{"compound": "a-InGaZnO₄ at a low density of 5.53 g/cm³", "system": "O atom (bonded to 1 In, 1 Ga and 2 Zn; 3.78 Å from the defect) at an O vacancy holding two H (charge +2; as one H on metal and a hydroxyl; the missing O was bonded to 2 In and 1 Zn; nearest metals In at 2.1 Å, In at 2.1 Å, Zn at 2.6 Å, Zn at 3.6 Å and Zn at 3.6 Å)", "method": "HSE06 on r2SCAN geometries", "remark": "such values missed their lab check; a learned potential made the glass", "¹⁷O quadrupole coupling C_Q (eQV_zz/h) [MHz]": 3.60}